DFT results

formula & system & method & remark & result \\
\hline
amorphous InGaZnO4 & Ga atom (bonded to 4 O; 3.90 Å from the defect) at interstitial H (charge -1; as H on metal; nearest metals Ga at 1.6 Å, Zn at 2.0 Å, Ga at 2.8 Å, In at 3.0 Å and Ga at 3.3 Å) & r²SCAN & such values missed their lab check; a learned potential made the glass; usually not the lowest form at this charge; includes a lasting rearrangement of the glass & ⁷¹Ga quadrupole coupling constant (C_Q) -11.0 MHz; asymmetry parameter η of the electric field gradient tensor 0.32 \\
amorphous mixed oxide of indium, gallium and zinc in the atomic proportions 3:1:2 & Ga atom (bonded to 4 O; 3.77 Å from the defect) at interstitial H (charge +1; as a hydroxyl; nearest metals Zn at 2.3 Å, Zn at 2.3 Å, In at 2.6 Å, In at 2.9 Å and In at 3.0 Å) & HSE06 on r²SCAN geometries & such values missed their lab check; a learned potential made the glass; the sign means little, as η is near 1 & ⁷¹Ga quadrupole coupling constant (C_Q) 14.6 MHz \\
a-GaZnO (Ga:Zn = 2:1) & Ga atom (bonded to 5 O at 1.87 to 2.25 Å), defect-free quenched configuration #2 & LAK on r²SCAN geometries & such values missed their lab check; a learned potential made the glass & ⁷¹Ga quadrupole coupling constant (C_Q) 10.9 MHz \\
amorphous mixed oxide of indium, gallium and zinc in the atomic proportions 2:1:2 & Ga atom (bonded to 4 O; 2.69 Å from the defect) at an O vacancy (charge +2; the missing O was bonded to 1 In, 1 Ga and 1 Zn; nearest metals Zn at 2.3 Å, Ga at 2.7 Å, In at 3.0 Å, In at 3.1 Å and Ga at 3.4 Å) & LAK on r²SCAN geometries & such values missed their lab check; a learned potential made the glass; the sign means little, as η is near 1 & ⁷¹Ga quadrupole coupling constant (C_Q) -28.0 MHz \\
a-InGaO (In:Ga = 1:5) & Ga atom (bonded to 4 O; 3.88 Å from the defect) at an O vacancy (charge 0; the missing O was bonded to 3 Ga; nearest metals Ga at 1.5 Å, Ga at 1.6 Å, Ga at 2.2 Å, Ga at 3.5 Å and Ga at 3.9 Å) & LAK on r²SCAN geometries & such values missed their lab check; a learned potential made the glass & ⁷¹Ga quadrupole coupling constant (C_Q) 15.7 MHz \\
amorphous mixed oxide of indium, gallium and zinc in the atomic proportions 5:1:6 & Ga atom (with a share of the trapped electrons; neighbours O at 1.82, 1.91, 2.02 and 2.03 Å; nearest metal In at 2.85 Å; 1.67 Å from the defect) at an O vacancy (charge 0; the missing O was bonded to 1 In, 1 Ga and 2 Zn; nearest metals Ga at 1.7 Å, In at 1.8 Å, Zn at 1.9 Å, Zn at 2.8 Å and Zn at 2.9 Å) & r²SCAN & such values missed their lab check; a learned potential made the glass & ⁷¹Ga quadrupole coupling constant (C_Q) -10.2 MHz; asymmetry parameter η of the electric field gradient tensor 0.53 \\
amorphous mixed oxide of indium, gallium and zinc in the atomic proportions 1:1:2 & Ga atom (bonded to 4 O at 1.82 to 1.87 Å) (the lower in coupling of 2 such), defect-free quenched configuration #6 & r²SCAN & such values missed their lab check; a learned potential made the glass & ⁷¹Ga quadrupole coupling constant (C_Q) -6.1 MHz; asymmetry parameter η of the electric field gradient tensor 0.33 \\
a-InGaO (In:Ga = 2:1) & Ga atom (bonded to 4 O; to 5 O without the defect; 2.23 Å from the defect) at an O vacancy (charge +2; the missing O was bonded to 2 In and 2 Ga; nearest metals Ga at 2.2 Å, In at 2.6 Å, In at 2.7 Å, Ga at 2.7 Å and Ga at 3.4 Å) & r²SCAN & such values missed their lab check; a learned potential made the glass & ⁷¹Ga quadrupole coupling constant (C_Q) 17.6 MHz; asymmetry parameter η of the electric field gradient tensor 0.25 \\
glassy Ga2O3 & Ga atom (bonded to 4 O; 3.13 Å from the defect) at an O vacancy (charge 0; the missing O was bonded to 3 Ga; nearest metals Ga at 1.1 Å, Ga at 1.7 Å, Ga at 2.6 Å, Ga at 3.1 Å and Ga at 3.5 Å) & LAK on r²SCAN geometries & such values missed their lab check; a learned potential made the glass & ⁷¹Ga quadrupole coupling constant (C_Q) -12.8 MHz \\
amorphous mixed oxide of indium, gallium and zinc in the atomic proportions 4:1:1 & Ga atom (bonded to 5 O at 1.90 to 2.07 Å), defect-free quenched configuration #4 & HSE06 on r²SCAN geometries & such values missed their lab check; a learned potential made the glass & ⁷¹Ga quadrupole coupling constant (C_Q) -11.8 MHz \\
amorphous mixed oxide of indium, gallium and zinc in the atomic proportions 1:3:2 & Ga atom (bonded to 4 O; 3.49 Å from the defect) at interstitial H (charge -1; as H on metal; nearest metals Zn at 1.7 Å, In at 1.8 Å, Ga at 2.8 Å, In at 3.2 Å and Zn at 3.2 Å) & r²SCAN & such values missed their lab check; a learned potential made the glass; the structure isn't a minimum in HSE06; usually not the lowest form at this charge & ⁷¹Ga quadrupole coupling constant (C_Q) 19.6 MHz; asymmetry parameter η of the electric field gradient tensor 0.81 \\
amorphous mixed oxide of indium, gallium and zinc in the atomic proportions 3:1:1 & Ga atom (bonded to 4 O at 1.83 to 1.88 Å), defect-free quenched configuration #3 & HSE06 on r²SCAN geometries & such values missed their lab check; a learned potential made the glass & ⁷¹Ga quadrupole coupling constant (C_Q) 13.2 MHz \\
a-GaZnO (Ga:Zn = 5:1) & Ga atom (bonded to 4 O; 3.61 Å from the defect) at an O vacancy (charge 0; the missing O was bonded to 2 Ga and 2 Zn; nearest metals Ga at 1.5 Å, Ga at 1.7 Å, Zn at 2.5 Å, Zn at 2.6 Å and Ga at 3.3 Å) & HSE06 on r²SCAN geometries & such values missed their lab check; a learned potential made the glass & ⁷¹Ga quadrupole coupling constant (C_Q) 9.5 MHz \\
amorphous In-Ga oxide (In:Ga = 1:1) & Ga atom (bonded to 4 O; 3.54 Å from the defect) at an O vacancy holding one H (charge +1; as H on metal; the missing O was bonded to 3 In; nearest metals In at 2.0 Å, In at 2.2 Å, In at 2.5 Å, Ga at 3.4 Å and In at 3.4 Å) & r²SCAN & such values missed their lab check; a learned potential made the glass & ⁷¹Ga quadrupole coupling constant (C_Q) 27.1 MHz; asymmetry parameter η of the electric field gradient tensor 0.73 \\
a-InGaO (In:Ga = 3:1) & Ga atom (bonded to 5 O; 2.27 Å from the defect) at interstitial H (charge -1; as H on metal; nearest metals In at 1.7 Å, Ga at 2.3 Å, In at 3.0 Å, Ga at 3.2 Å and Ga at 3.2 Å) & LAK on r²SCAN geometries & such values missed their lab check; a learned potential made the glass; the structure isn't a minimum in HSE06; usually not the lowest form at this charge; includes a lasting rearrangement of the glass & ⁷¹Ga quadrupole coupling constant (C_Q) -11.0 MHz \\
amorphous mixed oxide of indium, gallium and zinc in the atomic proportions 4:2:3 & Ga atom (bonded to 4 O at 1.81 to 1.87 Å), defect-free quenched configuration #6 & LAK on r²SCAN geometries & such values missed their lab check; a learned potential made the glass & ⁷¹Ga quadrupole coupling constant (C_Q) 12.5 MHz \\